At the rev-vdW-DF2 level, monoclinic AgTe₂O₅ (#15) shows an electronic density of states near the Fermi level (within about 0.4 eV) of 0.250 states/eV per atom.